With GGA-PBEsol, we obtain for InAlO3 [P63/mmc] (+2% biaxial (0001) strain at constant perpendicular cell length) a CBM effective mass of 0.25 m_e.

Calculations on Y4AsO4Cl [P2/m] with LDA yield a CBM effective mass of 0.63 m_e.

With rev-vdW-DF2, we obtain for Si3GeO8 [R-3] a CBM effective mass of 0.37 m_e.

When unstrained TiO2 (anatase, I41/amd) is measured, the electron mass is 1 m_e (approximate). With GGA-PBEsol, we obtain for brookite (titania) (+1% biaxial (001) strain at constant perpendicular cell length) a CBM effective mass of 1.69 m_e.

With vdW-DF2, we obtain for MgLa2TiO6 [P21/c] a CBM effective mass of 2.34 m_e.

Calculations on Mg2Cd3Hg3Te8 [P222] with vdW-DF-cx yield a CBM effective mass of 0.05 m_e.

With GGA-PBE, we obtain for Li5PS4Cl2 [Amm2] (+1% biaxial strain in the (001) plane, other dimensions held) a CBM effective mass of 1.29 m_e.

Calculations on SnGeO4 [P21/c] with revPBE+D3 yield a CBM effective mass of 0.17 m_e.

Calculations on Ge2SiN4 [Pm] (sheared by +3.6% between the [001] and [010] axes) with GGA-PBE yield a CBM effective mass of 0.35 m_e.

Calculations on a free-standing 2D crystal of BiSbTe3 with GGA-PBEsol yield a CBM effective mass of 0.09 m_e.

In experiments on Si3N4 (amorphous), the electron mass is 0.5 m_e (film, approximate value). With GGA-PBEsol, we obtain for alpha-Si3N4 [P31c] (-0.5% uniaxial strain along [11-20]) a CBM effective mass of 0.69 m_e.

With GLLB-SC, we obtain for ScCu2InO4 [C2/m] (-1.5% [001] uniaxial strain) a CBM effective mass of 0.52 m_e.

With PW91, we obtain for diindium pentatelluride (In2Te5) [I4/m] a CBM effective mass of 0.32 m_e.

With GGA-PBEsol, we obtain for Mg4SnSiO8 [F-43m] a CBM effective mass of 0.33 m_e.

With GGA-PBEsol, we obtain for Li2CuBr3 [P-3m1] a CBM effective mass of 0.30 m_e.

With GGA-PBEsol, we obtain for AlIn2GaAs4 [P-42m] (-0.8% [001] uniaxial strain) (remark: doubtful: the gap is so narrow that the bands may be inverted) a CBM effective mass of 0.02 m_e.